Computed values

Compound & Space group & Case & Theory & Result \\
\hline
PbLi$_{2}$GeCl$_{6}$ & R3, no. 146 & - & PET-OMAD-S (machine-learned potential) & elastic constant C44 8.10 GPa; Poisson's ratio (Hill average) 0.312; longitudinal speed of sound in a polycrystal 2.782 km/s; transverse speed of sound in a polycrystal 1.455 km/s; elastic Debye temperature 169.2 K \\
Na2PdNiO4 & P2/m & Cu substituting for Pd, 16.7% Cu & DFT-r2SCAN & density of states within about 0.4 eV of the Fermi level 0.166 states/eV per atom; spin polarisation near the Fermi level 32.96 %; net spin moment of the cell 12.93 μB; largest spin moment on one atom 1.607 μB \\
MgPb$_{4}$SeS$_{4}$ & I4/m, no. 87 & - & DFT-r2SCAN & calculated band gap 1.40 eV \\
(110)-oriented Al$_{2}$Fe$_{3}$B$_{2}$ surface & Cmmm, no. 65 & 11.4 Å film & DFT-HSE06 & magnetic moment 0.77 μB/atom \\